formula, space group, case, method, result
B3 Ir1, "P6₃/mmc, no. 194", "neutral Ir vacancy defect, 32-site supercell, μ_Ir at the Ir-rich limit", r2SCAN+D3(BJ)+SOC, defect formation energy 0.45 eV
Cu3 Ni1 Pt2, -, "(001) surface slab, ca. 11 Å thick, in the ordered crystal's own setting, outermost Cu sites occupied by Ru", DFT (r2SCAN), theoretical band gap 0.00 eV
Cd1 Hg2 S2 Se1, "C2, no. 5", "Br at the Se position, on 1 of 4 sublattice sites", HSE06+D3(BJ), theoretical widest gap near the Fermi level 0.863 eV; theoretical gap between filled and empty levels 0.000 eV
As2 Ba1 Ir1 Ni1, "I4̄m2, no. 119", "neutral Ni self-interstitial, pure-element reservoirs, 25-atom supercell", MACE-MPA-0 (machine-learned potential), defect formation energy 1.28 eV